crystal & symmetry & system & functional & remark & result \\
\hline
amorphous TiO2 with 4.1 OH per nm² & - & MoCl5 adsorbed on a full inhibitor layer of butanethiol (bound by BuSH + OH* → C4H9S* + H2O; 2.7 per nm²), 1.46 nm² cell & transition-state theory on r2SCAN+rVV10 & not checked against measurements; one patch of a glass that a learned potential made; with estimated vibrations & Arrhenius desorption activation energy of the intact molecule at 400 °C 1.53 eV; log10(ν$_{des}$ / s⁻¹) for desorption of the intact molecule at 400 °C 18.6; 250 °C rate constant for desorption as the intact molecule, as log10(k/s⁻¹) 3.8; 400 °C rate constant for desorption as the intact molecule, as log10(k/s⁻¹) 7.1; 550 °C rate constant for desorption as the intact molecule, as log10(k/s⁻¹) 9.2 \\
a free-standing (111) film of 8 cation layers cut from polar orthorhombic (Pca21) ZrO2 & - & polar axis c, with 4 H2O taken up on each face per 46 Å² cell & r2SCAN+rVV10 & not checked against measurements; some molecules are loosely bound and turn easily; sensitive to the arrangement of H; the k-mesh can miss a band edge & ionization potential of the positively poled surface 3.46 eV; VBM depth below the vacuum level of the negative polar face 7.68 eV; χ (P⁺ surface) 1.27 eV; EA of the negatively polarized surface 5.49 eV; computed energy gap (counting any surface states) 2.18 eV \\
neutral loss of C$_{6}$H$_{6}$ on electron ionization of gaseous Ru(C$_{6}$H$_{6}$)$_{2}$ (products: Ru(C$_{6}$H$_{6}$)⁺ + C$_{6}$H$_{6}$ + 2 e⁻) & - & - & ωB97M-V//ωB97X-D3(BJ) & not checked against measurements & thermodynamic threshold energy at 0 K 8.01 eV \\
Ru substituting for Al at the (101)[010] symmetric tilt grain boundary in θ-CuAl2 & - & one solute atom per 0.92 nm² & RPBE & not checked against measurements; a lower structure of the clean boundary exists & Rice-Wang strengthening energy per solute atom (positive = strengthening, negative = embrittling), solute left at its as-cleaved site 0.53 eV \\
isolated neutral Li–Zn atom pair & - & lowest electronic state found, relative to the separate atoms & scalar-relativistic LDA & not checked against measurements & two-body interaction energy at 0.3 Å separation 749.5 eV; two-body interaction energy at 0.35 Å separation 512.0 eV; two-body interaction energy at 0.4 Å separation 365.4 eV; two-body interaction energy at 0.45 Å separation 269.7 eV; two-body interaction energy at 0.5 Å separation 203.4 eV; two-body interaction energy at 0.6 Å separation 118.9 eV \\
(Ca, Ti)-codoped w-Al$_{0.75}$Sc$_{0.25}$N with Ca on 8.33% and Ti on 8.33% of cation sites & - & stress-free, one quasi-random Al28Sc12Ti4Ca4N48 cell, single domain & LDA & not checked against measurements & elastic stiffness C$_{11}$ 281 GPa; elastic stiffness C$_{12}$ 155 GPa; elastic stiffness C$_{13}$ 136 GPa; elastic stiffness C$_{33}$ 182 GPa; elastic stiffness C$_{44}$ 93 GPa \\
the (0001) twin boundary in WC-type MoP & - & - & RPBE & not checked against measurements; sensitive to the k-points & grain-boundary energy, γ$_{GB}$ 0.145 J m-2 \\
amorphous SiO2 with 4.1 OH per nm² & - & band of the Hf-N stretch of N bonded to two C and Hf (mixed with the skeletal bend at N bonded to two C and Hf; the lower in wavenumber of 2 such; 2 modes per cell) at the reacting site before the step O-H* + O-Hf(NEtMe)3* → (O)2Hf(NEtMe)2* + HNEtMe (earlier: Hf(NEtMe)4 binds at O-H and loses NEtMe as HNEtMe), 1.5 nm² cell & GGA-PBEsol & one small patch, and a learned potential made the glass & mean length of the bonds involved in the stretch 2.044 Å \\
hydroxylated ($\bar{1}$11) face of monoclinic-phase HfO$_{2}$ bearing 2.3 terminal and 2.3 bridging OH groups per square nanometer & - & C atom (bonded to 2 H, O and C) of intact adsorbed BuOH, coverage 0.76 per nm² & r2SCAN on r2SCAN+rVV10 geometries & - & initial-state Bader charge of C (no core hole) 0.45 e; Bader atomic charge q(C) in the core-hole final state, hole charge counted -0.57 e; ΔN$_{Bader}$ of the adsorbate (core-hole state minus ground state, overestimates charge transfer) 0.13 \\
reaction AuCl(C$_{2}$H$_{4}$)(g) + e⁻ → Au(C$_{2}$H$_{4}$)⁺(g) + Cl(g) + 2e⁻ & - & - & PBE0-D3(BJ)//ωB97X-D3(BJ) & not checked against measurements & thermodynamic threshold energy at 0 K 11.27 eV \\
reaction MoO$_{2}$I(g) + e⁻ → MoO$_{2}$(g) + I⁻(g) & - & - & r2SCAN-D4//ωB97X-D3(BJ) & not checked against measurements & thermodynamic threshold energy at 0 K 0.27 eV \\
gaseous BN⁺ & - & quartet, cation of: boron mononitride & ωB97M-V//ωB97X-D3(BJ) & the doublet is spin-contaminated, so the true gap may differ much & E$_{el}$(doublet) − E$_{el}$(quartet) 0.40 eV \\
a free-standing (0001) film of 2 cation layers cut from wurtzite (P63mc) GaN & - & 2×2 cell, with 3 × (OH⁻ added on the positive face and H⁺ added on the negative face) per 35 Å² cell & LDA on r2SCAN+rVV10 geometries & not checked against measurements & surface energy (mean of both faces, relative to the crystal and free H2O at 0 K) 0.10 J m-2; energy above the bulk hexagonal wurtzite phase (P63mc) plus free H$_{2}$O at 0 K 54.1 meV per cation \\
disordered RuO2 layer on Ru(0001), with 3.8 OH per nm² (a model of ruthenium's native oxide) versus amorphous SiO2 with 4.1 OH per nm² & - & initial uptake of WF6 with no inhibitor, precursor at 10 Pa & transition-state theory on r2SCAN+rVV10 (no better than guessing on published processes) & this method missed its lab check on sticking probabilities; first steps on ideal surfaces, not a film's selectivity; one patch of a glass that a learned potential made; the limits are for a further step that takes 1 s or no time; the slab has a lower form; this approach missed its lab check on selectivity; uptake on oxidised Ru may be too low & lower limit of log10 of the uptake rate on oxidized Ru over that on SiO$_{2}$ at 250 °C 3.3; lower limit of log10 of the uptake rate on oxidized Ru over that on SiO$_{2}$ at 400 °C 1.8; lower limit of log10 of the uptake rate on oxidized Ru over that on SiO$_{2}$ at 550 °C 1.7; upper limit of the common logarithm of the ratio of the uptake rate on oxidized ruthenium to that on SiO$_{2}$ at 250 °C 4.8; upper limit of the common logarithm of the ratio of the uptake rate on oxidized ruthenium to that on SiO$_{2}$ at 400 °C 4.5; upper limit of the common logarithm of the ratio of the uptake rate on oxidized ruthenium to that on SiO$_{2}$ at 550 °C 4.0 \\
Ge & No. 227 & substitutional P on the Ge site at the 90° Shockley partial dislocation, Burgers vector 1/6⟨112⟩, line along ⟨110⟩, glide plane (111), core structure: glide set, with the double-period reconstruction, one defect per 16.1 Å of line & HSE06 on r2SCAN geometries & the same calculation in r2SCAN missed its lab check in Si; an electronic state is unsure & defect–dislocation binding energy at E$_{F}$ = E$_{V}$ + 0.04 eV, positive for attraction 0.39 eV; defect–dislocation binding energy at E$_{F}$ = E$_{V}$ + 0.61 eV, positive for attraction 0.39 eV \\
the gas-phase reaction C2H4 → CH2CH + H & - & - & ωB97M-V//PBE0-D3(BJ) in PySCF & - & molar enthalpy of reaction at 298 K 462.2 kJ mol⁻¹ \\
reaction GeHF$_{2}$(g) + e⁻ → GeF$_{2}$(g) + H⁻(g) & - & - & r2SCAN-D4//ωB97X-D3(BJ) & not checked against measurements & thermodynamic threshold energy at 0 K 0.47 eV \\
amorphous indium gallium zinc oxide with an atomic ratio of In:Ga:Zn = 2:1:1 & - & In atom (bonded to 6 O at 2.05 to 2.31 Å), defect-free, quenched sample 7 & HSE06 on r2SCAN geometries & such values missed their lab check, which had only other elements; a learned potential made the glass & QCC C_Q for In-115 -307 MHz \\
complexation reaction [Sc(H$_{2}$O)$_{7}$]³⁺ + C$_{3}$H$_{2}$O$_{4}$²⁻ = [Sc(C$_{3}$H$_{2}$O$_{4}$)(H$_{2}$O)$_{4}$]⁺ + 3 H$_{2}$O in water & - & ligand, in any protonation state: malonate & LC-ωPBE-D3(BJ)/SMD//B3LYP-D4 with no outer waters & the same calculation in ωB97M-V/SMD missed its lab check; the method's mean absolute error on like measurements is 8.8 log units & log10 of the association constant at 25 °C 24.0 \\
surface step SiH$_{4}$* + Cl* → SiH$_{3}$* + HCl* on the Si/Ti-terminated (0001) face of Ti$_{5}$Si$_{3}$ & - & - & rev-vdW-DF2 & this method missed its lab check; the program warned about an electronic state & activation energy relative to the separately adsorbed reactants 3.15 eV \\
loss of H⁺ from HCN to give CN⁻ in water & - & ligand, in any protonation state: cyanide & ωB97M-V/C-PCM//B3LYP-D4 with no outer waters and a literature proton hydration energy & the same calculation in ωB97M-V/SMD missed its lab check & pKa value at 25 °C 8.6 \\
bare molybdenum(110) & - & reaction MoCl5 → MoCl4* + Cl* at a full inhibitor layer of diethyl disulfide (bound by Et2S2 → 2 C2H5S*; 2.6 per nm²), less one molecule per cell,, 1.54 nm² cell, gas at 10 Pa & transition-state theory on r2SCAN+rVV10 & not checked against measurements; an unconfirmed saddle; the inhibitors move aside, over an unknown barrier; with estimated vibrations & Arrhenius activation energy for reaction from the adsorbed state (400 °C) 0.14 eV; log10 of the prefactor of the reaction from the adsorbed state in s⁻¹ at 400 °C 13.2; log k (base 10, k in s⁻¹) for the surface reaction from the adsorbed state at 400 °C 12.1; log10(k_−1/s⁻¹) for the reverse step at 400 °C 11.1; log10 of the site-normalised forward rate (s⁻¹) at 400 °C, reverse step neglected 4.1 \\
one-monolayer-thick SnS nanosheet adopting the SnS structure type & - & at +4% biaxial strain, uniform polarization reversal at fixed lattice & LDA & not checked against measurements & transition barrier between opposite polarization states 10.61 meV per 4-atom cell \\
reaction Al(CH$_{3}$)$_{2}$* + IrCl(CO)$_{3}$* → Al(CH$_{3}$)$_{2}$Cl* + Ir(CO)$_{3}$* on the Al/Ir-terminated IrAl(110) surface & - & - & RPBE//rev-vdW-DF2 & this method puts whole depositions too far uphill & ΔE$_{r}$ (each adsorbed species calculated separately) -1.07 eV \\